Calculated properties

RbInAs (space group C2/m) / r2SCAN+rVV10 / energy spacing of the two uppermost valence bands: 0.51 eV
rhombohedral Pd₂CuAg (space group R3̄m) / DFT-r2SCAN / ε′(633 nm): -8.4 / imaginary part of the dielectric constant at a wavelength of 633 nm: 17
LiCdIn2Cl5 (space group Cmc21) / r2SCAN+rVV10 / E_hull: 32 meV per atom / cohesive energy (E_coh): 3.02 eV/atom / density: 3.79 g cm⁻³
monoclinic CoNiAs₄ (space group P2/m) / DFT-r2SCAN / intraband plasma frequency: 3.55 eV / rms Fermi velocity ⟨v_F²⟩^(1/2): 6.18 ×10⁵ m/s / ρλ: 24.7 ×10⁻¹⁶ Ω m² / lowest plasma frequency ωp: 2.62 eV / maximum plasma frequency: 4.68 eV / electrical resistivity times electron mean free path (ρ·λ) for transport along the best axis: 14.7 ×10⁻¹⁶ Ω m²